First-principles data

SevenNet-l3i5 (machine-learned potential) predicts that NbMoSi₃C₅ in R3m has a lowest zone-center optical phonon frequency (negative if imaginary) of 60.11 cm-1. DFT (PBEsol) predicts that Y₃Sc₃B₂N₈ in R3m has a lowest zone-center optical phonon frequency (negative if imaginary) of -521.1 cm-1. DFT (PBEsol) gives W4PtGaS8 in F-43m a lowest zone-center optical phonon frequency (negative if imaginary) of 96.78 cm-1. DFT (PBEsol) predicts that Y5CSe4 in I4/m has a lowest zone-center optical phonon frequency (negative if imaginary) of 84.95 cm-1. r2SCAN meta-GGA predicts that TaO2 in I41/a (+1.5% shear strain between [110] and [001]) has a lowest zone-center optical phonon frequency (negative if imaginary) of 54.48 cm-1. PET-OMat-S (machine-learned potential) predicts that MnFeCoNi₅ in P4/mmm has a lowest zone-center optical phonon frequency (negative if imaginary) of 153.8 cm-1. DFT (PBEsol) predicts that Ca₄P₂HBr in R3̄m has a lowest zone-center optical phonon frequency (negative if imaginary) of 64.63 cm-1. DFT (PBEsol) gives GaAl4Sb2As3 in I-4m2 a lowest zone-center optical phonon frequency (negative if imaginary) of 48.01 cm-1. PET-MAD-S 1.6 (machine-learned potential) predicts that BeCdHgSe₃ in Cm has a lowest zone-center optical phonon frequency (negative if imaginary) of 32.82 cm-1. DFT (PBEsol) predicts that In₅BP₃Sb₃ in P3m1 has a lowest zone-center optical phonon frequency (negative if imaginary) of 24.46 cm-1. PET-OMat-S (machine-learned potential) predicts that CoPSiO in Pmc21 has a lowest zone-center optical phonon frequency (negative if imaginary) of 62.19 cm-1. MACE-MPA-0 (machine-learned potential) predicts that FeGaSn in Pmmm (remark: not the ground state) has a lowest zone-center optical phonon frequency (negative if imaginary) of 83.38 cm-1. MACE-MPA-0 (machine-learned potential) predicts that Ba₂Pb₂As₂O in I4/mmm has a lowest zone-center optical phonon frequency (negative if imaginary) of -65.97 cm-1. SevenNet-l3i5 (machine-learned potential) predicts that Au₂GaSb₂ in Cmc2₁ has a lowest zone-center optical phonon frequency (negative if imaginary) of 18.85 cm-1. rVV10 predicts that C28H16S2 in P21/c (at 6 GPa) has a lowest zone-center optical phonon frequency (negative if imaginary) of 35.97 cm-1. MACE-MPA-0 (machine-learned potential) predicts that FePd in R-3m has a lowest zone-center optical phonon frequency (negative if imaginary) of 102.0 cm-1.